First-principles data

According to r²SCAN+U, with Yb²⁺ and U = 5 eV, YbRhH3 [Pm-3m] (U: 5, valence: 2) has an energy position of the topmost occupied 4f state from r²SCAN+U of -1.2 eV.
According to r²SCAN+U, with Pr³⁺ and U = 5 eV, Pr3Ga5O12 [Ia-3d] (U: 5, valence: 3) has an energy position of the topmost occupied 4f state from r²SCAN+U of -0.6 eV and a r2SCAN+U energy of the lowest unoccupied 4f state of 5.3 eV.